Simulation summary

crystal, symmetry, theory, result
Ir2CuSn, Fm-3m, DFT-r2SCAN, density of states at the Fermi level 0.31 per eV per atom
K2ZnNiF6, Fm-3m, r2SCAN+U shifted to the HSE06 gap, zero-frequency electronic refractive index 1.49; high-frequency dielectric constant ε∞ 2.22; index of refraction at 589 nm 1.50; Abbe coefficient 84; direct-transition absorption onset at α = 1 × 10⁴ cm⁻¹ 6.55 eV; theoretical absorption onset relative to the band gap 0.49 eV
AlC3NS2Cl5, P-1, r2SCAN+rVV10, N quadrupolar coupling constant CQ (absolute value) 4.27 MHz; frequency of the uppermost N NQR line 3.26 MHz
HfPd2Au, P4/mmm, DFT-r2SCAN, Pd quadrupolar coupling constant CQ (absolute value) 103 MHz; frequency of the uppermost Pd NQR line 30.8 MHz
RhTi4S8, C2/m, DFT-r2SCAN, density of states at the Fermi level 0.46 per eV per atom
RuIn3, P42/mnm, DFT-r2SCAN, valence-band hole effective mass within the ab plane 0.55 m_0; hole eff. mass (c direction) 0.29 m_0
langbeinite-type Cs2Ni2Mo3O12, -, r2SCAN+U, formation energy per atom -1.93 eV/atom
ZrAgB, R3m, DFT-r2SCAN, density of states at the Fermi level 0.37 per eV per atom